When a neutral O vacancy in Na3VO4 in I-42m (under +2.4% of biaxial strain in the (001) plane, 32-atom cell) is calculated with GGA-PBEsol, the average outward relaxation of the first-neighbor shell around the defect is 0.194 Å and the maximum displacement of a host atom from its unrelaxed position is 0.221 Å.
When the (110) surface of HfZrN₂ in P4/mmm, No. 123 (6.8 Å film) is calculated with GGA-PBEsol, the surface formation energy is 1.63 J/m2.
We ran PBE+D3(BJ) on tantalum iridium tetratelluride in Pmn2₁, No. 31 and found that its mean atomic volume is 25.3 Å^3/atom.
We ran GGA-PBE on hafnium(IV) silicate in I4₁/amd, No. 141 and found that its c44 is 105.2 GPa, its isotropic Poisson ratio (VRH) is 0.291, its v_L (polycrystal) is 7.203 km/s, its v_t (polycrystal) is 3.912 km/s and its Debye temperature from elastic wave velocities is 583.1 K.
We ran RPBE on a 2D slab of Hf₂ZrS₆ and found that its electron affinity is 5.07 eV.
We ran GGA-PBE on In₃GaPAs₃ in Pm, No. 6 and found that its cell parameter a is 6.992 Å, its b is 4.243 Å and its cell length c is 7.367 Å.
When In₂AlN₃ in P3m1, No. 156 is calculated with GGA-PBE, the calculated largest spacing between adjacent energy levels near the Fermi level is 0.382 eV and the calculated gap between the highest occupied and lowest unoccupied levels is 0.382 eV.
We ran MACE-MPA-0 (machine-learned potential) on FeRu in P4/mmm, No. 123 and found that its c44 is 155.2 GPa, its isotropic Poisson ratio (VRH) is 0.303, its v_L (polycrystal) is 5.411 km/s, its v_t (polycrystal) is 2.876 km/s and its Debye temperature from elastic wave velocities is 411.2 K.
When CoPt₂Ni in Pmmm, No. 47 is calculated with GGA-PBEsol, the net magnetization is 0.80 μB per atom.
We ran PBE+D3(BJ) on tantalum on the titanium site in TiSn₂S₆ in P3̄m1, No. 164 (1 in 4) and found that its substitution energy E_sub is 0.67 eV.
When CoNiTi₂O₆ in R3, No. 146 is calculated with BLYP (remark: not the ground state; doubtful), the directionally averaged hole effective mass (harmonic mean) is 5.990 m0.
When the (110) surface of Co₂Ag in I4/mmm, No. 139 (3.8 Å film) is calculated with GGA-PBEsol, the mean NN distance is 2.377 Å, the slab thickness between the outermost nuclei is 2.068 Å and the minimum nearest-neighbour distance is 2.200 Å.
We ran r2SCAN meta-GGA on a neutral chromium vacancy in glaserite-type K₃NaCr₂O₈ (28-atom cell, from the pure elements) (remark: doubtful: it includes the strain energy of another functional's geometry) and found that its E_form is 14.17 eV.
We ran GGA-PBE on Ni2SeS in P-6m2 and found that its mean atomic volume is 14.5 Å^3/atom.
When the (010) surface of Li₃Ga₂AlO₆ in C2/m, No. 12 (13.0 Å film) is calculated with GGA-PBEsol, the mean NN distance is 1.949 Å, the slab thickness between the outermost nuclei is 11.44 Å and the minimum nearest-neighbour distance is 1.835 Å.
We ran HSE06@PBE on In₂SeS in Cm, No. 8 and found that its calculated band gap is 1.17 eV.